Compound & Symmetry & Case & Theory & Density of states within about 0.4 eV of the Fermi level [states/eV per atom] \\
\hline
Mo2Si & I4/mcm & Nb substituting for Mo, 1 in 16 & HSE06 hybrid DFT & 0.540 \\